When V6CoSi (Pm-3) is calculated with r2SCAN, the Co quadrupolar coupling constant C_Q (absolute value) is 8.05 MHz, the highest nuclear quadrupole resonance frequency of cobalt is 1.63 MHz, the EFG tensor eigenvalue V_zz for Si is 0.09 ×10²¹ V/m² and the EFG asymmetry parameter η at the Si site is 0.27.

We ran r²SCAN+rVV10 on TaOSe (No. 14) and found that its O quadrupolar coupling constant C_Q (absolute value) is 1.63 MHz, its highest nuclear quadrupole resonance frequency of oxygen is 0.474 MHz, its EFG tensor eigenvalue V_zz for Se is 8.08 ×10²¹ V/m² and its EFG asymmetry parameter η at the Se site is 0.27.

We ran r²SCAN+rVV10 on Tl2SeBr2Cl4 (No. 139) and found that its Br quadrupolar coupling constant C_Q (absolute value) is 317 MHz, its highest nuclear quadrupole resonance frequency of bromine is 159 MHz, its EFG tensor eigenvalue V_zz for Cl is 20.2 ×10²¹ V/m², its EFG asymmetry parameter η at the Cl site is 0.00, its Cl quadrupolar coupling constant C_Q (absolute value) is 40.0 MHz and its highest nuclear quadrupole resonance frequency of chlorine is 20.0 MHz.

We ran r2SCAN on ZnIr2Sr2 (No. 71) and found that its Zn quadrupolar coupling constant C_Q (absolute value) is 25.9 MHz and its highest nuclear quadrupole resonance frequency of zinc is 6.92 MHz.

We ran r2SCAN on PdRh3Mg4 (No. 139) and found that its Pd quadrupolar coupling constant C_Q (absolute value) is 10.8 MHz and its highest nuclear quadrupole resonance frequency of palladium is 3.23 MHz.

When CuNiRhS4 (Imma) is calculated with r2SCAN, the Ni quadrupolar coupling constant C_Q (absolute value) is 10.3 MHz, the highest nuclear quadrupole resonance frequency of nickel is 5.25 MHz, the EFG tensor eigenvalue V_zz for Rh is -3.90 ×10²¹ V/m² and the EFG asymmetry parameter η at the Rh site is 0.50.

When Zr4GaP (P4/mcc) is calculated with r2SCAN, the Ga quadrupolar coupling constant C_Q (absolute value) is 25.6 MHz, the highest nuclear quadrupole resonance frequency of gallium is 12.8 MHz, the EFG tensor eigenvalue V_zz for P is 7.81 ×10²¹ V/m² and the EFG asymmetry parameter η at the P site is 0.00.

We ran r2SCAN on Cu2ZrSi (Cmcm) and found that its Zr quadrupolar coupling constant C_Q (absolute value) is 14.3 MHz, its highest nuclear quadrupole resonance frequency of zirconium is 3.86 MHz, its EFG tensor eigenvalue V_zz for Si is 3.49 ×10²¹ V/m² and its EFG asymmetry parameter η at the Si site is 0.57.

We ran r2SCAN on NiRuIn2 (P4/mmm) and found that its Ru quadrupolar coupling constant C_Q (absolute value) is 2.52 MHz, its highest nuclear quadrupole resonance frequency of ruthenium is 0.756 MHz, its EFG tensor eigenvalue V_zz for In is 8.06 ×10²¹ V/m², its EFG asymmetry parameter η at the In site is 0.72, its In quadrupolar coupling constant C_Q (absolute value) is 151 MHz and its highest nuclear quadrupole resonance frequency of indium is 24.0 MHz.

When Ga4NiMnSc2 (No. 38) is calculated with r2SCAN, the Ni quadrupolar coupling constant C_Q (absolute value) is 13.0 MHz and the highest nuclear quadrupole resonance frequency of nickel is 6.98 MHz.

When BaCaLa2Te4 (P2/m) is calculated with r²SCAN+rVV10, the Ca quadrupolar coupling constant C_Q (absolute value) is 0.108 MHz and the highest nuclear quadrupole resonance frequency of calcium is 0.021 MHz.

When PdNa2H4 (No. 139) is calculated with r2SCAN, the H quadrupolar coupling constant C_Q (absolute value) is 0.065 MHz and the highest nuclear quadrupole resonance frequency of hydrogen is 0.049 MHz.

We ran r²SCAN+U+rVV10 on InMnRbCl4 (No. 11) and found that its Mn quadrupolar coupling constant C_Q (absolute value) is 7.11 MHz, its highest nuclear quadrupole resonance frequency of manganese is 2.09 MHz, its EFG tensor eigenvalue V_zz for In is -5.24 ×10²¹ V/m², its EFG asymmetry parameter η at the In site is 0.60, its In quadrupolar coupling constant C_Q (absolute value) is 97.9 MHz and its highest nuclear quadrupole resonance frequency of indium is 15.8 MHz.

We ran r2SCAN on Sc2PtMgO6 (No. 148) and found that its Sc quadrupolar coupling constant C_Q (absolute value) is 32.8 MHz, its highest nuclear quadrupole resonance frequency of scandium is 7.02 MHz, its EFG tensor eigenvalue V_zz for O is 10.8 ×10²¹ V/m², its EFG asymmetry parameter η at the O site is 0.14, its O quadrupolar coupling constant C_Q (absolute value) is 6.66 MHz and its highest nuclear quadrupole resonance frequency of oxygen is 1.99 MHz.

When CuPd4Ca2As3 (No. 115) is calculated with r2SCAN, the Cu quadrupolar coupling constant C_Q (absolute value) is 11.7 MHz and the highest nuclear quadrupole resonance frequency of copper is 5.87 MHz.

We ran r2SCAN on Na2GeSiS4 (No. 31) and found that its Ge quadrupolar coupling constant C_Q (absolute value) is 68.7 MHz, its highest nuclear quadrupole resonance frequency of germanium is 10.7 MHz, its EFG tensor eigenvalue V_zz for Si is 2.03 ×10²¹ V/m² and its EFG asymmetry parameter η at the Si site is 0.71.